Simulation summary

Compound	Space group	System	Functional	Result
Y2TeSe	P4mm	(110) surface, 5.8 Å film	WC	density of states within about 0.2 eV of the Fermi level 0.467 states/eV per atom
(110)-oriented SrCaAuAl surface	Amm2	film thickness 10.9 Å	r²SCAN+D3(BJ)+SOC	work function 3.10 eV